First-principles data

Q: What does LAK on r2SCAN geometries give for interstitial H (charge 0; as H on metal; nearest metals Zn at 1.8 Å, Zn at 1.8 Å, In at 2.7 Å, Ga at 2.9 Å and In at 3.1 Å) in reduced-density amorphous InGaZnO4 (ρ = 4.75 g cm⁻³) (remark: not checked against measurements; a learned potential made the glass; the structure isn't a minimum in HSE06; this form is never the stable one in HSE06)?
A: The standard deviation of the whole ESR pattern from In, Ga and H hyperfine splittings is 15.4 mT, the standard deviation of the whole ESR pattern from In, Ga and H hyperfine splittings (without the nucleus that adds most) is 8.4 mT and the participation ratio of the spin (as a share of a cell of about 170 atoms) is 0.049.